| Crystal | Space group | System | Functional | Remark | Magnetic moment [Bohr magnetons per atom] |
|---|---|---|---|---|---|
| Co3Ir | C2/m | - | DFT (PBEsol) | - | 1.14 |
| Ir2FeHf3 | P4/mmm | +1.2% (001) biaxial strain | DFT-LDA | doubtful | 0.15 |
| TiAu2In | P4/mmm | - | PBEsol+SOC | - | 0.20 |
| RhIrCr2Zr4 | P4/mmm | at the lattice parameters of Nb4Cr2IrRh | r2SCAN meta-GGA | - | 0.22 |
| TiRb2Cl5 | P4/mmm | - | r2SCAN meta-GGA | - | 0.12 |
| AuCoCaSi2 | I-4m2 | - | DFT-LDA | - | 0.14 |
| NiPdPtFe | P2/m | - | r2SCAN meta-GGA | - | 1.16 |
| BiMnKCl6 | P312 | ferromagnetic | HSEsol | - | 0.56 |